DFT results

Formula & Symmetry & System & Theory & Remark & S (300 K, doping 1e+18 cm⁻³) [uV/K] & S (300 K, doping 1e+19 cm⁻³) [uV/K] & S (300 K, doping 1e+20 cm⁻³) [uV/K] & S (300 K, doping 1e+21 cm⁻³) [uV/K] \\
\hline
monoclinic InSe & C2/m & electrons & r²SCAN+SOC & - & -421 & -232 & -91 & -50 \\
CuGeSiP$_3$ & Cm & conduction electrons & HSE06+SOC & - & -479 & -287 & -116 & -41 \\
Sr$_2$GeO$_4$ & P2$_1$/c & positive charge carriers (holes) & HSE06+SOC & The holes are so heavy that they may hop rather than move in bands, which the calculation assumes & 778 & 579 & 380 & 176 \\
Ni$_3$Ta$_2$S$_8$ & Pbam & conduction electrons & HSE06+SOC & - & -543 & -348 & -172 & -35 \\
LaBa$_2$SbO$_6$ & C2/m & positive charge carriers (holes) & r²SCAN+SOC & The holes are so heavy that they may hop rather than move in bands, which the calculation assumes & 801 & 603 & 404 & 204 \\
GaSiO$_3$ & P$\bar{3}$1m & positive charge carriers (holes) & HSE06+SOC & - & 471 & 277 & 110 & 53 \\
TeSO$_5$ & P$\bar{1}$ & conduction electrons & HSE06+SOC & The electrons are so heavy that they may hop rather than move in bands, which the calculation assumes & -683 & -485 & -285 & -82 \\
Al$_2$Sr$_3$P$_4$ & C2/c & positive charge carriers (holes) & HSE06+SOC & - & 427 & 236 & 86 & 12 \\
Ga$_2$Te$_3$ & I4$_1$md & conduction electrons & r²SCAN+SOC & The undoped crystal's own electrons and holes change the coefficient by 10 μV/K or more up to 10¹⁸ per cm³ at 900 K, and the second set's often at heavier doping and lower temperature too. Those values hang on the gap, and on giving electrons and holes the same relaxation time. r2SCAN usually makes a gap too narrow. HSE06 gives these bands a gap of 1.41 eV & -501 & -306 & -137 & -41 \\
RbLaS2 & R-3m & electrons & r²SCAN+SOC & - & -554 & -357 & -172 & -49 \\
BaPtTeO6 & P312 & holes & r²SCAN+SOC & The holes are so heavy that they may hop rather than move in bands, which the calculation assumes & 734 & 536 & 341 & 166 \\
BeZnS$_2$ & Pna2$_1$ & conduction electrons & HSE06+SOC & - & -557 & -363 & -190 & -70 \\